* gaseous SnCl3(NEtMe), name: trichloro(ethylmethylamido)tin: binary-encounter-Bethe (BEB) theory on G0W0 levels//ωB97X-D3(BJ) (remark: not checked against measurements) energy of the electron-impact ionisation cross-section maximum 70 eV